Simulation summary

tetragonal Ag-Al-Sn compound Ag$_{4}$AlSn (P4/mmm, tetragonal) was studied in r²SCAN, where its mean Bader charge (Ag) equals -0.35 e, its mean Bader charge (Al) equals 1.31 e and its mean Bader charge (Sn) equals 0.10 e.
cubic SnHfCaBaO$_{6}$ (F-43m, cubic) was studied in HSE, where its calculated least direct gap equals 5.55 eV, its calculated band gap with spin-orbit coupling equals 5.55 eV and its calculated least direct gap with spin-orbit coupling equals 5.55 eV.
orthorhombic Y$_{4}$Ni$_{3}$Ge$_{8}$ (yttrium nickel germanide) (Pmm2, orthorhombic) was studied in r²SCAN, where its resistivity times mean free path along worst axis equals 57.9 ×10⁻¹⁶ Ω m².
triclinic C$_{14}$H$_{12}$Cl$_{2}$OS (P1, triclinic) was studied in r²SCAN+rVV10, where its nearest neighbours (C–H) equals 1.08 Å, its nearest neighbours (C–C) equals 1.39 Å, its nearest neighbours (O–S) equals 1.49 Å and its nearest neighbours (C–Cl) equals 1.74 Å.